LAK on r2SCAN geometries gives an O atom (bonded to 1 In, 1 Ga and 1 Zn; 2.71 Å from the defect) at an O vacancy holding one H (charge +1; as H on metal; the missing O was bonded to 2 In and 1 Ga; nearest metals Ga at 1.9 Å, In at 2.1 Å, In at 2.5 Å, Ga at 3.5 Å and In at 3.5 Å) in amorphous InGaZnO4 (cooled at 270 K/ps) (remark: such values missed their lab check; a learned potential made the glass) a nuclear quadrupole coupling constant C_Q of ¹⁷O of 5.18 MHz.